Simulation summary

1. P-decorated Σ7 (21-30)[0001] STGB of HCP Ru, substitutional solute on the Ru site, 1.64 atoms nm⁻²: r2SCAN (remark: the solute changed the boundary's structure) shortest P-Ru contact 2.31 angstrom, Q_Bader of solute P -0.31 e, expansion normal to the boundary relative to the clean boundary -0.11 angstrom
2. Σ3 (111) symmetric tilt grain boundary about the [1-10] axis in CsCl-type RuAl, with P substituting for Al, number of solute atoms per unit GB area = 3.24 nm⁻²: r2SCAN shortest P-Ru contact 2.33 angstrom, Q_Bader of solute P -0.28 e, expansion normal to the boundary relative to the clean boundary 0.02 angstrom